formula, space group, case, method, ionization energy [eV]
MgGeO2(001), "Pnma, No. 62", t_film = 5.0 Å, SCAN, 6.2
Sn2GeSeTe2, P3m1, "(11-20) surface, 4.3 Å film", r2SCAN, 4.9